First-principles data

1. (2×1) Si(100) with one chlorine atom chemisorbed on each atom of the surface dimers, etch step (*Si)2(*SiCl)SnCl + Cl2(g) → (*Si)2SnCl2 + *SiCl2 (Cl2 breaking the Sn-Si dimer bond; Sn in place of the reacting Si atom), 1.18 nm² supercell: RPBE//r2SCAN+rVV10 (remark: r2SCAN+rVV10 missed its lab check on barriers; a lower path may exist; a spin crossing wasn't calculated; a state is metallic, and so sensitive to the k-mesh; its electronic state is in doubt) intrinsic activation barrier (referenced to the adsorbed reactants) 1.60 eV, transition-state energy relative to the separated reactants 1.74 eV, overall activation barrier ΔE‡ (largest uphill difference between any state and a subsequent one) 1.74 eV
2. low-cristobalite SiO2(101) carrying 4.9 single silanol (≡Si–OH) sites per nm², etch step (*O)3SiF + H2O(g) → (*O)2SiF(OH) + *OH (H2O breaking the Si-O back bond; biaxially strained by +4%), 1.76 nm² supercell: rev-vdW-DF2//r2SCAN+rVV10 (remark: r2SCAN+rVV10 missed its lab check on barriers; a higher saddle may lie on the way; the reference surface relaxed to a lower form) intrinsic activation barrier (referenced to the adsorbed reactants) 1.45 eV, transition-state energy relative to the separated reactants 0.82 eV, backward barrier 0.67 eV
3. bare bixbyite In2O3(111), etch step *InCl2 + HCl(g) → *InCl2-Cl + H (on 1 O) (HCl splitting its H-Cl bond; once the site has reacted with 2 HCl), 1.78 nm² cell: r2SCAN+rVV10 (remark: not checked against measurements; the reference surface relaxed to a lower form) intrinsic activation barrier (referenced to the adsorbed reactants) 0.19 eV, transition-state energy relative to the separated reactants -0.41 eV
4. β-Si3N4(0001) terminated with 6.0 NH2 and 6.0 NH groups per nm², reaction N-ZrCl3* + NH3 + NH3 → N-ZrCl2(NH2)* + NH3·HCl (co-reactant's ligand exchange; following N-H* + ZrCl4 → N-ZrCl3* + HCl; the grafted Zr is bonded to one N and three NH2 of the surface), surface cell area 1.50 nm²: RPBE//r2SCAN+rVV10 (remark: r2SCAN+rVV10 missed its lab check on barriers) transition-state energy relative to the adsorbed state 0.81 eV, transition-state energy relative to the separated reactants 0.42 eV, ΔE‡_rev (referenced to an intermediate) 0.46 eV
5. otherwise clean InN(11-20), reaction H2(g) + C2H5* → H* + C2H6(g) (exchange with a surface group; the molecule's H atom bonds to the surface group's C atom, and the rest of the molecule stays on the surface) at a surface In atom, a neighbouring N bears H, 1.40 nm² cell: HSE06-D3(BJ)//r2SCAN+rVV10 (remark: not checked against measurements) transition-state energy relative to the adsorbed state 1.54 eV, transition-state energy relative to the separated reactants 1.36 eV, reverse activation energy from the adsorbed products 1.97 eV, overall reaction barrier, maximum energy rise from any state to a subsequent state, including product desorption 1.54 eV
6. Ge(100)-(2×1) with each dimer carrying OH on one atom and H on the other, OH always on the same side of the row, reaction O-H* + TiCl4 → O-TiCl3* + HCl (first ligand exchange), surface cell area 1.28 nm²: r2SCAN+rVV10 (remark: this method missed its lab check on barriers) transition-state energy relative to the adsorbed state 0.73 eV, transition-state energy relative to the separated reactants -0.46 eV, reverse activation energy from the adsorbed products 0.33 eV, overall reaction barrier, maximum energy rise from any state to a subsequent state, including product desorption 0.73 eV
7. AlOF in the amorphous phase, ligand transfer F* + AlH(CH3)2 → H* + AlF(CH3)2, which hands H to a top Al atom (originally bonded to 4 F and 2 O), surface unit cell of 1.39 nm²: ωB97M-V//r2SCAN+rVV10 (remark: r2SCAN+rVV10 missed its lab check on barriers; a higher saddle may lie on the way; a lower path may exist; one site of one small amorphous model; the barrier may be largely the molecule's release from another site; the saddle may be that of another motion; the starting site has a lower form) ΔE‡ relative to the adsorbed state 1.60 eV, transition-state energy relative to the separated reactants -0.31 eV, reverse activation energy from the adsorbed products 1.30 eV
8. clean Si(001)-2×1 with its outermost two layers replaced by Ge, reaction SiH3CH3(g) → SiH2CH3* + H* (dissociative adsorption) at the two atoms of one dimer (bare Ge and bare Ge), surface cell area 2.36 nm²: rev-vdW-DF2//r2SCAN+rVV10 (remark: r2SCAN+rVV10 missed its lab check on barriers; a lower path may exist) transition-state energy relative to the adsorbed state 0.76 eV, transition-state energy relative to the separated reactants 0.37 eV, reverse activation barrier Ea(rev) 1.59 eV, Ea,overall (largest energy increase from any state to a later one) 0.76 eV
9. hydroxylated α-Al2O3(0001) with 15.3 bridging OH/nm², reaction Ni(CO)4 → Ni(CO)3* + CO (neutral ligand's displacement), surface cell area 1.37 nm²: HSE06-D3(BJ)//r2SCAN+rVV10 (remark: not checked against measurements) transition-state energy relative to the adsorbed state 0.96 eV, transition-state energy relative to the separated reactants 0.42 eV, reverse activation energy from the adsorbed products 0.32 eV, overall reaction barrier, maximum energy rise from any state to a subsequent state, including product desorption 0.96 eV
10. RuAl(110) surface carrying 1.0 F atoms per nm² on its terrace, etch step *RuF2 + *F → RuF3(g) (the Ru is an adatom, and takes F from the terrace), surface unit cell of 1.00 nm²: RPBE//r2SCAN+rVV10 (remark: not checked against measurements; a higher saddle may lie on the way; its electronic state is in doubt; r2SCAN+rVV10's magnetism here may be an artefact) barrier height 0.86 eV, reverse activation energy from the adsorbed products 0.08 eV